Calculated properties

O$_{4}$RuTl$_{4}$ (No. 12) by r²SCAN -> D$_{calc}$ 8.666 g/cc, average distance from each atom to its closest neighbor 2.140 Å, a-axis length 10.87 Å, b lattice parameter 5.748 Å, unit-cell parameter c 7.747 Å, cell angle beta (conventional cell) 128.9 °
As$_{4}$Ga$_{2}$MgSi (No. 5) by HSE06 -> D$_{calc}$ 4.411 g/cc, average distance from each atom to its closest neighbor 2.422 Å
CaINSr (No. 187), P3m1 ordered phase, 100% dissimilar pairs by HSE06 -> D$_{calc}$ 4.489 g/cc, average distance from each atom to its closest neighbor 2.769 Å
AuPt$_{7}$Sn (No. 44) by PBEsol -> D$_{calc}$ 19.80 g/cc, average distance from each atom to its closest neighbor 2.780 Å, a-axis length 3.974 Å, b lattice parameter 8.434 Å, unit-cell parameter c 8.415 Å, average of the 12 shortest interatomic distances from the Au site 2.819 Å